| Compound | Symmetry | Case | Functional | Result |
|---|---|---|---|---|
| tetragonal Y5PdTe4 | I4/m | (110) surface plane, 13.4 Å film | HSE06 | D(E) averaged from about 0.2 eV below to about 0.2 eV above EF 0.563 states/eV per atom |
| cubic DyH2 | Fm-3m | (110) surface plane, 3.7 Å film | mBEEF | D(E) averaged from about 0.2 eV below to about 0.2 eV above EF 1.069 states/eV per atom; DOS spin polarization near EF -76.22 %; largest on-site spin moment 4.349 μB |